DD-PBE0 on HSE06 geometries predicts that N on O's site next to a vacancy of Y in cubic Y2O3 [Ia-3] (charge +1, spin 1/2, on the Y site with 6 O at a mean 2.28 Å, about C1 symmetry) has a summed spin population Σρ(N) of 0.66 electrons, a summed spin population Σρ(O) of 0.32 electrons and a summed spin population Σρ(Y) of 0.02 electrons.